oxygen vacancy with 2 incorporated hydrogen atoms near the interface of amorphous SiO2 on amorphous InGaZnO4, 3.3 Å into the amorphous InGaZnO4 from interface 1 / HSE06 (remark: one site in one model; one charge is only metastable; the glass itself may hold the carrier; the passivant doesn't stay bonded at the defect; includes a wider rearrangement of the stack; an unsure charge correction; this method missed its lab check) / transition level above valence band of amorphous InGaZnO4 (+4/+2) 2.79 eV
oxygen vacancy with 2 incorporated chlorine atoms near the interface of amorphous Al2O3 on amorphous InGaZnO4, 0.6 Å into the amorphous Al2O3 from interface 1 / HISS (remark: one site in one model; a metastable level in HSE06; the same calculation in HSE06 missed its lab check) / transition level above valence band of amorphous InGaZnO4 (+2/+1) 1.98 eV